First-principles data

a parallel GaS bilayer along the AbbA BccB → AbbA CaaC sliding path (at 8 GPa vertical pressure, sites listed from the bottom up, capitals for anions) was studied in rev-vdW-DF2 (remark: the same calculation in r2SCAN+rVV10 missed its lab check), where its shear domain wall thickness in the FK model equals 1.84 nm.